{"formula": "Sn single atom + V_S(top) + V_S(bottom), nearest pair, in free-standing 1T-TiS2 monolayer", "case": "relaxed adsorption geometry", "xc": "r²SCAN+rVV10", "net atomic charge of Sn from Bader analysis [e]": 1.09, "Hirshfeld atomic spin moment, Sn [μB]": 0.01, "net spin moment [μB]": 1.88, "minimum Sn–S separation [Å]": 2.55, "minimum Sn–Ti separation [Å]": 3.15}
{"formula": "zinc-doped GaAs (F-43m) with a dopant concentration of 6.9×10²⁰ atoms/cm³ (3.12% of the gallium replaced)", "case": "non-SOC calculation, ordered array of neutral impurities, host at its undoped r2SCAN lattice constants", "xc": "HSE06 on r²SCAN geometries", "remark": "this method missed its lab check", "Burstein–Moss shift ΔEBM (undoped host, rigid bands, same hole concentration) [eV]": 0.437, "conductivity effective mass of the undoped host with the same number of holes in the rigid-band model [m₀]": 0.403, "unscreened plasma energy of the undoped host in the rigid-band approximation at the same hole concentration [eV]": 1.53}
{"formula": "polar Pca2₁ ZrO2 with cation-site fractions of 12.5% La and 12.5% Ta", "case": "relaxed lattice parameters and positions (zero stress), one Zr24La4Ta4O64 SQS, no configurational averaging", "xc": "r²SCAN+rVV10", "remark": "the polar phase is strongly distorted", "ρ [g/cc]": 6.559, "effective polar phonon wavenumber [cm-1]": 233}
{"formula": "gaseous BCl2(O2CH)", "case": "name: dichloro(formato)borane", "xc": "ωB97M-V//ωB97X-D3(BJ)", "remark": "not checked against measurements", "ionization energy without geometry relaxation [eV]": 11.50, "first adiabatic ionization energy [eV]": 10.56, "adiabatic EA [eV]": 0.80, "vertical photodetachment energy of the anion [eV]": 2.65}
{"formula": "non-crystalline InGaZnO4", "case": "O atom (bonded to 2 In, 1 Ga and 1 Zn; 2.79 Å from the defect) at interstitial H (charge +1; as a hydroxyl; nearest metals Zn at 2.2 Å, Zn at 2.4 Å, Zn at 2.7 Å, In at 2.7 Å and In at 2.9 Å)", "xc": "HSE06 on r²SCAN geometries", "remark": "such values missed their lab check; a learned potential made the glass", "C_Q (e²qQ/h) of ¹⁷O [MHz]": -3.66}
{"formula": "reaction Mo(cyclo[CCHCHCHCH])CpCl2* → MoCpCl2* + cyclo[CCHCHCHCH]* on Mo(110)", "xc": "harmonic transition-state theory on optB88-vdW//rev-vdW-DF2", "remark": "the same calculation in rev-vdW-DF2 missed its lab check on barriers", "decadic logarithm of the forward rate coefficient in s⁻¹ at 200 °C": 2.0, "decadic logarithm of the forward rate coefficient in s⁻¹ at 300 °C": 3.9, "decadic logarithm of the forward rate coefficient in s⁻¹ at 400 °C": 5.2, "300 °C reverse rate constant per site at unit coverages, log10(k/s⁻¹)": 8.0}
{"formula": "NbCl4(ads) on NbSi2(10-12) with Si termination", "xc": "r²SCAN+rVV10//rev-vdW-DF2", "remark": "the same calculation in rev-vdW-DF2 missed its lab check on binding energies", "G_ads (harmonic), 10 Pa, 200 °C [eV]": -1.36, "G_ads (harmonic), 10 Pa, 300 °C [eV]": -1.06, "G_ads (harmonic), 10 Pa, 400 °C [eV]": -0.77}
{"formula": "gas-phase dissociative electron attachment e⁻ + CoCp(OH2) → CoCp⁻ + H2O", "xc": "B2GP-PLYP-D3(BJ)//ωB97X-D3(BJ)", "remark": "not checked against measurements; a structure keeps a stray imaginary mode", "thermodynamic energy threshold E_thr at 0 K [eV]": 0.08}